First-principles data

rSCAN run on InGa2BP4 (P3m1), P3m1 order with 10% unlike pairs (remark: doubtful: it includes the strain energy of another functional's geometry) finished: formation energy per atom = -0.19 eV atom⁻¹
DFT-PBE run on WGeSi (Cmcm) finished: formation energy per atom = -0.11 eV atom⁻¹
PBE+rVV10L run on LiAg3I4 (C2/m) finished: computed min. direct gap = 1.279 eV
DFT-r2SCAN run on YSc5In2N8 (R3m) finished: mean atomic volume = 12.1 Å³/atom